Simulation summary

| Formula | Space group | Case | Functional | Remark | Planar fault energy [mJ/m²] |
|---|---|---|---|---|---|
| BeO | P6₃mc, No. 186 | I2-type BSF on (0001), ε_∥ = −2% (biaxial, in-plane, tension positive) | HSE06 on r2SCAN geometries | not checked against measurements | 64.8 |
| Mg | P63/mmc | coherent twin boundary on (10-12) | RPBE on r2SCAN geometries | not checked against measurements | 120 |